Within DFT (r2SCAN), a Ga atom (bonded to 4 O; 3.76 Å from the defect) at an O vacancy holding one H (charge +1; as H on metal; the missing O was bonded to 2 In and 1 Zn; nearest metals In at 2.1 Å, In at 2.1 Å, Zn at 2.7 Å, Zn at 3.6 Å and Zn at 3.6 Å) in a-InGaZnO$_4$ (low density, 5.53 g/cc) (remark: not checked against measurements; a learned potential made the glass; without the cell's charged background, about 0.2 eV higher per unit of positive charge; with the core hole its sign may differ) is found to have an initial-state Ga 1s binding energy relative to the average for gallium in the defect-free film of -0.29 eV and a Ga 1s binding energy shift in the initial-state approximation, relative to the same atom without the defect of 0.02 eV.